vacancy-compensated Ca-doped Pca2₁ HfO2, Ca on 3.12% of cation sites and vacancies on 1.56% of O sites, (111) film, +1% biaxial strain, one Hf31CaO63 SQS by r²SCAN+rVV10 -> Q_Bader(Ca), mean 1.58 e, Q_Bader(Hf), mean 2.73 e, Q_Bader(O), mean -1.37 e
antipolar orthorhombic (Pbca) Hf0.5Zr0.5O2 with Ca on 3.12% of the cation sites and compensating vacancies on 1.56% of the O sites, clamped to the polar phase's (111) plane at 0% biaxial strain, in its own lowest orientation, one quasi-random Zr16Hf15CaO63 cell by r²SCAN+rVV10 -> Q_Bader(Ca), mean 1.58 e, Q_Bader(Hf), mean 2.73 e, Q_Bader(Zr), mean 2.69 e, Q_Bader(O), mean -1.36 e